Calculated properties

r2SCAN meta-GGA predicts that rhombohedral Hf$_2$KSbO$_6$ (R3m) has an energy above competing phases of 62 meV/atom. r²SCAN+rVV10 predicts that triclinic AlBeBaI$_7$ (P1) has an energy above competing phases of 42 meV/atom.